DFT results

At the DD-r2SCAN level, a F interstitial defect next to a H interstitial defect in wurtzite gallium nitride [P63mc] (total spin moment of 0 μB in the +2 charge state and 1 μB in the +1 charge state) (remark: the same atoms are lower as another defect; it has rearranged away from the named sites; one vibration describes it poorly; from an extrapolated curve; such barriers missed their lab check, and real ones can be far lower) shows a classical electron capture barrier at charge +2 from the configuration coordinate diagram of 0.52 eV, an electron capture barrier from Marcus theory (initial charge state +2) of 0.12 eV and a hole capture barrier from Marcus theory (initial charge state +1) of 0.30 eV.

At the DD-r2SCAN level, In on Hf's site in HfO2 [Pca21] (net spin 2 μB at charge +1 and 1 μB at charge 0) (remark: the same atoms are lower as another defect; from an extrapolated curve; such barriers missed their lab check, and real ones can be far lower) shows a classical hole capture barrier at charge 0 from the configuration coordinate diagram of 0.02 eV and a hole capture barrier from Marcus theory (initial charge state 0) of 0.03 eV.